A Hg$_{\mathrm{i}}^{0}$ center in thallium mercury selenide Tl$_2$HgSe$_2$ in P2$_1$/c (30 atoms per supercell, pure elements as reference) was studied in DFT-HSE06 (remark: doubtful: it includes the strain energy of another functional's geometry), where its formation energy E$_f$ equals 1.19 eV.
The (001) surface of Sc3SiSe2 in Immm (11.5 Å film) was studied in r²SCAN+D3(BJ)-ATM+SOC (remark: doubtful: it includes the strain energy of another functional's geometry), where its specific surface energy equals 1.02 J/m².
A V$_{\mathrm{O}}^{0}$ center (next to 1 Ni) in barium nickel oxide Ba$_2$NiO$_4$ in I4/mmm (35 atoms per supercell, pure elements as reference) was studied in DFT-HSE06 (remark: doubtful: it includes the strain energy of another functional's geometry), where its formation energy E$_f$ equals -0.31 eV.
A Cl$_{\mathrm{Te}}$ center (site 2 of 6) in beryllium cadmium zinc telluride Be$_3$CdZn$_2$Te$_6$ in P3m1 (1 in every 24 substituted) was studied in r²SCAN+rVV10 (remark: doubtful: it includes the strain energy of another functional's geometry), where its ΔE$_{sub}$ equals 0.67 eV.
PbSn2SSe2 in I4/mmm was studied in PET-OMat-S (machine-learned potential) (remark: without LO-TO splitting), where its ω$_{max}$(Γ) equals 130 cm^-1.
Within HSEsol, Ge3Si in Pmmn is found to have a computed largest gap near E$_F$ of 0.861 eV and a computed E$_{gap}$ (HOMO-LUMO) of 0.861 eV.
Within MACE-MPA-0 (machine-learned potential), ReWMo$_3$S$_9$Te in Cm (remark: doubtful: it includes the strain energy of another functional's geometry) is found to have an energy of mixing ΔE$_{mix}$ (reference states: Mo$_4$ReS$_9$Te and W$_4$ReS$_9$Te, both in space group Cm) of -1.837 meV/atom.
A Zr$_{\mathrm{La}}$ center in Sr-La-Y-Co compound SrLaY$_2$Co in P2/m (1 in every 6 substituted) was studied in DFT-r2SCAN, where its electronic density of states near the Fermi level (within about 0.4 eV) equals 1.081 states/eV per atom.
Within DFT-HSE06, the silver mercury gallium telluride AgHg$_2$GaTe$_4$ in I$\bar{4}$2m is found to have a computed largest gap near E$_F$ of 0.551 eV and a computed E$_{gap}$ (HOMO-LUMO) of 0.551 eV.
Within DFT-r2SCAN, the (010) facet of Ta-Nb compound Ta$_2$Nb$_7$ in C2/m (9.3 Å slab) (remark: doubtful) is found to have an electronic density of states near the Fermi level (within about 0.2 eV) of 1.380 states/eV per atom.
An Ag$_{\mathrm{In}}^{0}$ center (site 1 of 2) in Au-Ag-In compound Au$_{12}$AgIn$_3$ in Amm2 (supercell of 32 atoms) was studied in HSE12s, where its electronic density of states near the Fermi level (within about 0.4 eV) equals 0.253 states/eV per atom.
Within r²SCAN+D3(BJ), HfZr2VTe8 in P2/m is found to have an electronic density of states near the Fermi level (within about 0.4 eV) of 0.367 states/eV per atom, a spin polarisation of the electronic states near the Fermi level of 40.74 % and a highest spin moment of any atom of 1.898 μ_B.
an AlIn$_4$PSb$_4$(100) slab in Imm2 (8.9 Å slab) was studied in DFT-HSE06, where its ionization potential (IP) equals 5.09 eV.
Within r²SCAN+D3(BJ), SnSiS$_2$Se$_2$ in P$\bar{1}$ is found to have a mean atomic volume of 22.7 Å³ per atom.
Sn substituting for Sb (site 3 of 3) in Sr2Pd3CuSb4 in P-4m2 (1 in 16) was studied in DFT-HSE06, where its electronic density of states near the Fermi level (within about 0.4 eV) equals 0.331 states/eV per atom.
Within OFR2, a W$_{\mathrm{V}}$ center in titanium vanadium germanide Ti$_4$VGe$_3$ in C2/c (1 in every 4 substituted) is found to have an electronic density of states near the Fermi level (within about 0.4 eV) of 0.805 states/eV per atom.